{"formula": "Au3InBi2", "sg": "P3m1, no. 156", "xc": "r2SCAN with spin-orbit coupling", "mean spin-splitting energy ⟨ΔE⟩ at EF (r²SCAN) [meV]": 166}
{"formula": "TaP", "sg": "I4_1md, no. 109", "xc": "r2SCAN with spin-orbit coupling", "mean spin-splitting energy ⟨ΔE⟩ at EF (r²SCAN) [meV]": 151}
{"formula": "HfNiBi", "sg": "F-43m, no. 216", "xc": "r2SCAN with spin-orbit coupling", "mean spin-splitting energy ⟨ΔE⟩ at EF (r²SCAN) [meV]": 140}
{"formula": "Ta2ReSe6", "sg": "Cm", "xc": "r2SCAN with spin-orbit coupling", "mean spin-splitting energy ⟨ΔE⟩ at EF (r²SCAN) [meV]": 148}
{"formula": "SrHgBi", "sg": "P63mc", "xc": "r2SCAN with spin-orbit coupling", "mean spin-splitting energy ⟨ΔE⟩ at EF (r²SCAN) [meV]": 144}
{"formula": "Pt2H", "sg": "P-4m2", "xc": "r2SCAN with spin-orbit coupling", "mean spin-splitting energy ⟨ΔE⟩ at EF (r²SCAN) [meV]": 86}
{"formula": "Na2AgBi2", "sg": "Amm2, no. 38", "xc": "r2SCAN with spin-orbit coupling", "mean spin-splitting energy ⟨ΔE⟩ at EF (r²SCAN) [meV]": 68}
{"formula": "KTa2Se4", "sg": "Imm2", "xc": "r2SCAN with spin-orbit coupling", "mean spin-splitting energy ⟨ΔE⟩ at EF (r²SCAN) [meV]": 155}
{"formula": "KAu3Ge", "sg": "P4mm, no. 99", "xc": "r2SCAN with spin-orbit coupling", "mean spin-splitting energy ⟨ΔE⟩ at EF (r²SCAN) [meV]": 142}
{"formula": "NbPt2Sn2", "sg": "P3m1, no. 156", "xc": "r2SCAN with spin-orbit coupling", "mean spin-splitting energy ⟨ΔE⟩ at EF (r²SCAN) [meV]": 96}